YSnTe$_{3}$ in C2/m was studied in r2SCAN+rVV10, where its states at the Fermi level equals 0.060 per eV per atom.
LaRhHg in Cmcm was studied in r2SCAN, where its volume equals 23.5 Å³/atom.
MgZnAl$_{3}$ in P2$_{1}$/m was studied in r2SCAN, where its elastic constant (C11) equals 91.4 GPa, its elastic constant (C12) equals 47.8 GPa, its elastic constant (C13) equals 52.3 GPa, its elastic constant (C22) equals 116 GPa, its elastic constant (C23) equals 55.1 GPa and its elastic constant (C33) equals 101 GPa.
Ti2Fe3 in I4/mmm was studied in r2SCAN, where its mean Bader charge (Ti) equals 1.22 e and its mean Bader charge (Fe) equals -0.81 e.
Rb$_{5}$CuAs$_{2}$ in P6$_{3}$/mmc was studied in r2SCAN+rVV10, where its electron mass (in the ab plane) equals 0.31 m_e and its electron mass (along c) equals 0.20 m_e.
Within r2SCAN, Sr$_{2}$Pd$_{2}$Au$_{15}$ in R$\bar{3}$m is found to have a resistivity times mean free path along worst axis of 19.0 ×10⁻¹⁶ Ω m².
Ba3Au4Sn4 in Immm was studied in r2SCAN, where its reflectance (450 nm) equals 41 %, its reflectance (550 nm) equals 49 %, its reflectance (633 nm) equals 56 % and its reflectance (650 nm) equals 57 %.
C18H18Cl2O in P-1 was studied in r2SCAN+rVV10, where its formation energy equals -0.08 eV/atom.
Sc$_{3}$Ga$_{5}$ in Cmcm was studied in r2SCAN, where its interband ε2 (0.5 eV) equals 82, its interband ε2 (0.75 eV) equals 52, its interband ε2 (1 eV) equals 43, its interband ε2 (1.25 eV) equals 32, its interband ε2 (1.5 eV) equals 22 and its interband ε2 (2 eV) equals 18.
Pd$_{2}$PtAgAu$_{4}$ in P4/mmm was studied in r2SCAN, where its volume equals 16.5 Å³/atom.
NbRuRhGe in I$\bar{4}$m2 was studied in r2SCAN, where its mean interband ε2 from 800 to 2500 nm equals 33.
Within r2SCAN+U, AcCoAsO6 in C2 is found to have an electrons per atom (filled shells, Co 3d) of 6.9, a band centre from the valence band top (filled shells, Co 3d) of -3.23 eV, an electrons per atom (filled shells, Ac 6d) of 0.9, a band centre from the valence band top (filled shells, Ac 6d) of -2.99 eV, an electrons per atom (filled shells, Ac 5f) of 0.4 and a band centre from the valence band top (filled shells, Ac 5f) of -2.33 eV.
C$_{14}$H$_{28}$Co$_{3}$N$_{6}$O$_{20}$P$_{4}$ in P$\bar{1}$ was studied in r2SCAN+rVV10, where its calculated band gap equals 1.45 eV.
Within r2SCAN, CaLa3Ni8 in R3m is found to have a shear modulus of 31.7 GPa, a Young's modulus of 86.6 GPa, a Poisson ratio of 0.37, a density of 8.05 g/cm³, a hydrostatic bulk modulus of 108 GPa and a universal anisotropy index of 0.13.
Ba3SiS5 in I4/mcm was studied in r2SCAN+rVV10, where its hole mass (in the ab plane) equals 1.1 m_e and its hole mass (along c) equals 0.45 m_e.
RbNa2Np2O7 in I4/mmm was studied in r2SCAN, where its electron density of states mass equals 4.5 m_e, its effective density of conduction states at 300 K equals 2.4e+20 per cm³, its distance to the next conduction band of its spin equals 0.00 eV, its distance to the conduction bottom of the other spin equals 0.37 eV, its hole mass equals 16 m_e and its hole density of states mass equals 21 m_e.